{"compound": "β-Si3N4(0001) with 6.0 F and 6.0 NH per nm²", "system": "surface N atom (bonded to 3 Si; 2.7 Å below the surface's top heavy atom; one of 12 alike)", "method": "r2SCAN on r2SCAN+rVV10 geometries", "ground-state Bader charge of N [e]": -2.32, "N Bader charge (core-hole state, incl. hole charge) [e]": -1.72, "spread of initial-state N 1s binding-energy shifts over like sites (maximum minus minimum) [eV]": 0.13}